First-principles data

According to PBEsol ΔSCF on r2SCAN+rVV10 geometries, a surface Zr atom (bonded to 6 O, and to N of the adsorbate; 0.9 Å below the adsorbate-free surface's top heavy atom; one of 2 alike) beside intact adsorbed Hf(NMe2)4 on bare, unpassivated (-111) surface of the monoclinic polymorph of ZrO₂ (at a coverage of 0.75/nm²) (remark: its lab check passed, but had no case like this; less sure for a transition metal in a compound) has a ΔEB(Zr 3d5/2) relative to the substrate line of -0.29 eV.